First-principles data

## 2H-MoSe2 (P63/mmc) doped on the Mo site to V/(V + Mo) = 12.5% (2.0×10²¹ cm⁻³), bulk layered host at its undoped r2SCAN+rVV10 lattice constants, regularly spaced neutral dopants, without spin-orbit effects
HSE06 on r2SCAN+rVV10 geometries results
remark: not checked against measurements; unreliable, as the coarse k-mesh may polarize the carriers falsely; its carriers are neither clearly free nor bound
difference in conduction band edge energy between spin channels (minority minus majority): 0.148 eV